Experimentally, undoped SiO2 (phase not stated) has a band gap of 8.95 eV. DFT (PBEsol) predicts that a neutral Si vacancy in β-cristobalite SiO2 [I-42d] (24-atom cell) has a calculated widest gap near the Fermi level of 4.318 eV and a calculated gap between filled and empty levels of 0.000 eV.